Simulation summary

According to r2SCAN, an O vacancy complexed with a Ti dopant on a Zr site (VO–TiZr) in m-ZrO$_{2}$ (most stable configuration of each charge state) (remark: not checked against measurements) has a transition level ε(+2/+1) measured from the VBM of 2.66 eV, a pressure dependence of the (+2/+1) level above E$_{V}$, d(E$_{T}$ − E$_{V}$)/dP of 5 meV/GPa and a pressure coefficient of the energy separation from the (+2/+1) level up to the CBM of -5 meV/GPa.

According to r2SCAN, B on C's site next to Ga on Si's site in 4H-SiC (P63mc) (in its lowest form at each charge) (remark: not checked against measurements) has a transition level ε(0/-1) measured from the VBM of 0.72 eV, a pressure dependence of the (0/-1) level above E$_{V}$, d(E$_{T}$ − E$_{V}$)/dP of 1 meV/GPa and a pressure coefficient of the energy separation from the (0/-1) level up to the CBM of 1 meV/GPa.

According to DD-r2SCAN, the H interstitial complexed with a Hf dopant on an Al site (H$_{i}$–Hf$_{Al}$) in α-Al$_{2}$O$_{3}$ (R$\bar{3}$c) (net spin moment: 0 μB for charge +2, 1 μB for charge +1, metastable defect configuration for charge +1) (remark: one charge is never the lowest (negative U); the pair isn't bound at some charges) has a transition level ε(+2/+1) measured from the VBM of 7.67 eV and a transition level ε(+2/+1) measured down from the CBM of 2.47 eV.

According to r2SCAN, the H interstitial complexed with a Sc dopant on an Al site (H$_{i}$–Sc$_{Al}$) in w-AlN (total magnetic moment 1 μB for q = 0 and 0 μB for q = -1) (remark: one charge is never the lowest (negative U); this method missed its lab check) has a transition level ε(0/-1) measured from the VBM of 1.57 eV and a transition level ε(0/-1) measured down from the CBM of 3.34 eV.

According to HSE06, the As interstitial (As$_{i}$) in orthorhombic PbZrO$_{3}$ (Pbam) (remark: a lower state may be missing; an unsure finite-size correction; the host's gap is unsure; this method missed its lab check) has a transition level ε(+5/+3) measured from the VBM of 1.76 eV and a transition level ε(+5/+3) measured down from the CBM of 2.16 eV.

At the r2SCAN with HSE06 band edges level, interstitial C in InAl3P4 (P-43m) (an ordered alloy) (remark: a lower state may be missing; a charge may not be stable; the host's gap may be too narrow) shows a transition level ε(+2/+1) measured from the VBM of 0.24 eV, a transition level ε(+2/+1) measured down from the CBM of 2.16 eV, a transition level ε(+1/0) measured from the VBM of 1.43 eV, a transition level ε(+1/0) measured down from the CBM of 0.97 eV, a transition level ε(0/-1) measured from the VBM of 1.64 eV and a transition level ε(0/-1) measured down from the CBM of 0.77 eV.

According to DD-r2SCAN, the H interstitial complexed with an In dopant on a Hf site (H$_{i}$–In$_{Hf}$) in monoclinic HfO$_{2}$ (net spin moment: 1 μB for charge -1, 0 μB for charge -2, metastable defect configuration for charge -2) (remark: one charge is never the lowest (negative U); the pair isn't bound at some charges) has a transition level ε(-1/-2) measured from the VBM of 6.32 eV and a transition level ε(-1/-2) measured down from the CBM of 0.26 eV.

According to HSEsol, Al on Zn's site next to N on O's site in wurtzite ZnO (P63mc) (in its lowest form at each charge) (remark: the pair may not be bound; not checked against measurements) has a transition level ε(+1/0) measured from the VBM of 0.55 eV, a pressure dependence of the (+1/0) level above E$_{V}$, d(E$_{T}$ − E$_{V}$)/dP of -15 meV/GPa and a pressure coefficient of the energy separation from the (+1/0) level up to the CBM of 30 meV/GPa.

At the r2SCAN level, a Hf dopant on a Si site complexed with a C dopant on a Si site (HfSi–CSi) in beta-Si$_{3}$N$_{4}$ (most stable configuration of each charge state) (remark: its two charges lie on unlike sites or axes; not checked against measurements) shows a transition level ε(+1/0) measured from the VBM of 0.19 eV, a pressure dependence of the (+1/0) level above E$_{V}$, d(E$_{T}$ − E$_{V}$)/dP of -10 meV/GPa and a pressure coefficient of the energy separation from the (+1/0) level up to the CBM of 25 meV/GPa.

At the HSE06 level, a Ca dopant on an Al site (CaAl) in rhombohedral perovskite LaAlO$_{3}$ (remark: r2SCAN misplaces the host's 4f levels; a charge may not be stable; the host's gap may be too narrow; not checked against measurements) shows a transition level ε(0/-1) measured from the VBM of 0.58 eV and a transition level ε(0/-1) measured down from the CBM of 4.90 eV.

At the r2SCAN level, the H interstitial complexed with a Sn substitutional (H$_{i}$–Sn$_{C}$) in diamond (C) (most stable configuration of each charge state) (remark: the pair may not be bound) shows a transition level ε(0/-1) measured from the VBM of 3.24 eV, a pressure dependence of the (0/-1) level above E$_{V}$, d(E$_{T}$ − E$_{V}$)/dP of 3 meV/GPa and a pressure coefficient of the energy separation from the (0/-1) level up to the CBM of 2 meV/GPa.

According to DD-r2SCAN, a Ta dopant on a Hf site complexed with a Sr dopant on a Hf site (TaHf–SrHf) in HfZrO$_{4}$ (Pc) (ordered alloy, ground-state structure in each charge state) (remark: its two charges lie on unlike sites or axes; not checked against measurements) has a transition level ε(-1/-2) measured from the VBM of 5.40 eV, a pressure dependence of the (-1/-2) level above E$_{V}$, d(E$_{T}$ − E$_{V}$)/dP of 19 meV/GPa and a pressure coefficient of the energy separation from the (-1/-2) level up to the CBM of -6 meV/GPa.

At the HSE06 level, an Y dopant on a Zr site (YZr) in tetragonal ZrSiO$_{4}$ (I4$_{1}$/amd) (total magnetic moment 1 μB for q = 0 and 0 μB for q = -1) (remark: depends on the cell's size) shows a transition level ε(0/-1) measured from the VBM of 0.30 eV and a transition level ε(0/-1) measured down from the CBM of 6.16 eV.

At the HISS level, a Si antisite on the Hf site (SiHf) in hafnon (HfSiO$_{4}$) (total magnetic moment 1 μB for q = +1 and 0 μB for q = 0) (remark: the same atoms are lower as another defect; this method missed its lab check) shows a transition level ε(+1/0) measured from the VBM of 1.17 eV and a transition level ε(+1/0) measured down from the CBM of 7.04 eV.

At the r2SCAN with HSE06 band edges level, Mn on B's site in BN (F-43m) (remark: less sure for a partly filled d or f shell; the host's gap may be too narrow; this method missed its lab check) shows a transition level ε(+2/+1) measured from the VBM of 0.88 eV, a transition level ε(+2/+1) measured down from the CBM of 4.91 eV, a transition level ε(+1/0) measured from the VBM of 2.29 eV, a transition level ε(+1/0) measured down from the CBM of 3.50 eV, a transition level ε(0/-1) measured from the VBM of 3.30 eV and a transition level ε(0/-1) measured down from the CBM of 2.49 eV.

At the DD-r2SCAN level, a S substitutional complexed with a Ga substitutional (SSi–GaSi) in diamond cubic Si (total magnetic moment 0 μB for q = +1 and 1 μB for q = 0) shows a transition level ε(+1/0) measured from the VBM of 0.90 eV and a transition level ε(+1/0) measured down from the CBM of 0.25 eV.

According to DD-PBE0 on r2SCAN geometries, a single interstitial Ag atom in a-SiBCN:H with 8% H (cell average, taking the minimum-energy configuration from each cell) (remark: not checked against measurements; the glass is a bond-switching model; the guest binds to a flaw of the glass in some cells; a charge between them is left out, as it didn't stay on the guest) has a transition level ε(+1/-1) measured from the VBM of 2.17 eV.

According to r2SCAN, Cr on Sn's site in rutile SnO2 (P42/mnm) (in its lowest form at each charge) (remark: not checked against measurements) has a transition level ε(0/-1) measured from the VBM of 1.28 eV, a pressure dependence of the (0/-1) level above E$_{V}$, d(E$_{T}$ − E$_{V}$)/dP of 25 meV/GPa and a pressure coefficient of the energy separation from the (0/-1) level up to the CBM of 28 meV/GPa.

At the DD-PBE0 on r2SCAN geometries level, an extra Au atom in organosilicate glass (SiCOH) with CH2 as a quarter of its bridges (mean over cells' lowest sites) (remark: not checked against measurements; the glass is a bond-switching model; this method may prefer other sites) shows a transition level ε(+3/+1) measured from the VBM of 1.47 eV and a transition level ε(+1/0) measured from the VBM of 4.26 eV.

According to HSE06, a Sn dopant on a S site (SnS) in zincblende ZnS (remark: the host's gap may be too narrow) has a transition level ε(0/-1) measured from the VBM of 2.32 eV, a transition level ε(0/-1) measured down from the CBM of 1.05 eV, a transition level ε(-1/-2) measured from the VBM of 3.04 eV and a transition level ε(-1/-2) measured down from the CBM of 0.34 eV.